First-principles data

Task: estimate the r2SCAN result for Bi1 Br6 Li2 Na1 [R3].
Answer: cell length a 7.103 Å and c 19.39 Å

Q: What does PBEsol give for Cr5 Fe3(010) surface [Cmmm] (3.9 Å thick film) (remark: doubtful: the cells may be in different spin or electronic states, so their differences needn't come from the stated change)?
A: The density of states within about 0.2 eV of the Fermi energy is 1.183 states/eV per atom, the spin polarization P close to the Fermi level is -14.71 % and the maximum local spin moment is 2.547 μ_B.

Task: estimate the LDA result for a neutral Zn vacancy (site 2 of 7) in HgZn7SeTe7 [Pm] (32-atom cell).
Answer: calculated widest gap in the density of states around E_F 0.725 eV and calculated energy separation between the highest filled and lowest empty states 0.000 eV

Q: What does PBEsol give for an I_{Te} center (next to 3 Cu and 2 Ti) in a sheet of Cu2 Te3 Ti1 (dopant: I, 16.7%)?
A: The density of states within about 0.4 eV of the Fermi energy is 0.581 states/eV per atom.

Task: estimate the rigid-ion Morse (force field) result for Ba5SrTi4O14 [Amm2].
Answer: Hill shear modulus 55.07 GPa, Young's modulus E in the Hill approximation 143.6 GPa, maximum zone-centre phonon frequency ω_max of the modelled cell 770.8 1/cm, alloy formation enthalpy from the I4/mmm parent compounds Sr3Ti2O7 and Ba3Ti2O7 3.567 meV per atom, Poisson's ratio (Voigt–Reuss–Hill average) 0.304 and polycrystalline longitudinal sound velocity 5.789 km/s

Q: What does HSE03 give for C substituting for O in Sc3SnO [Pm-3m] (1 in 8)?
A: The density of states within about 0.4 eV of the Fermi energy is 0.786 states/eV per atom.

Task: estimate the BEEF-vdW result for Ag1 Pt1 Ru2(11-20) surface [R3m] (6.8 Å thick film).
Answer: density of states within about 0.2 eV of the Fermi energy 1.231 states/eV per atom

Task: estimate the PBEsol result for a Te_{Se} center in Ag2 Hg1 S2 Se2 Sn1 [C2] (substituted fraction x = 1/8).
Answer: substitution energy E_sub 0.3 eV

Q: What does HSE06 give for K2 O7 W2(010) surface [P21/c] (20.6 Å thick film)?
A: The calculated bandgap energy is 3.7 eV.

Q: What does HSE06 give for Al1 O1 Sr3 [Pm-3m] (remark: doubtful: the cells may be in different spin or electronic states, so their differences needn't come from the stated change)?
A: The density of states within about 0.4 eV of the Fermi energy is 0.571 states/eV per atom.

Q: What does r2SCAN give for an O_{N} center (site 6 of 8) in ordered Hf0.125Zr0.25Ti0.625N [R3m] (dopant: O, 4.17%)?
A: The density of states within about 0.4 eV of the Fermi energy is 0.388 states/eV per atom.

Q: What does PBEsol give for Br2 K2 O1 Rb2 [I4/mmm]?
A: The ΔH_f is -1.5 eV atom⁻¹.